DFT results

formula; space group; system; theory; remark; result
Bi1 O2 S4 Y3; Cm; -; r²SCAN; -; "direction-averaged optical dielectric constant 7.126; direction-averaged n(0) 2.669"
ordered Sc₀.₇₅In₀.₂₅N; Pm3̄m; pressurized to 1.5 GPa; r²SCAN; -; computed electronic band gap 0.82 eV
CdZn2Se3; P31m; -; HSE06; -; computed minimum direct band gap 1.998 eV
Ca2 Se5 Si1; Cm; -; HSE06; -; computed minimum direct band gap 1.546 eV
Cl4 K2 Ni1; P4/mmm; constrained to the K₂PtCl₄ lattice; HSEsol; -; computed minimum direct band gap 3.390 eV
Ni2 Pt1 Si4; R3̄m; pressurized to 3 GPa; BLYP; -; near-Fermi-level density of states (DOS, window half-width ≈ 0.2 eV) 0.297 states/eV per atom
Cu1 Pt4; I4/m; -; MACE-MPA-0 (machine-learned potential); -; "C44 83.98 GPa; Poisson's ratio νH in the Hill approximation 0.372; speed of sound (longitudinal, polycrystalline) 4.079 km s⁻¹; S-wave velocity of the polycrystalline material 1.841 km s⁻¹; Debye temperature from elastic constants 250.9 K"
O6 Si1 Sn1 Zn2; R3; -; SevenNet-0+D3(BJ) (machine-learned potential); without LO-TO splitting; top zone-centre optical mode 675 cm⁻¹